formula  system  functional  remark  log10 of the uptake rate on Mo(110) over that on SiO2 (250 °C)
clean Mo(110) vs. amorphous SiO2 with 4.1 OH/nm²  initial uptake of MoCl5 after the inhibitor tris(dimethylamino)(methyl)silane (100 Pa; a full layer wherever it stays), precursor partial pressure 10 Pa  transition-state theory on optB88-vdW//r2SCAN+rVV10 (no better than guessing on published processes)  r2SCAN+rVV10 missed its lab check on sticking probabilities; first steps on ideal surfaces, not a film's selectivity; one patch of a glass that a learned potential made; the slab has a lower form; this approach missed its lab check on selectivity; uptake on Mo(110) may be too high; uptake on SiO2 is rough  2.0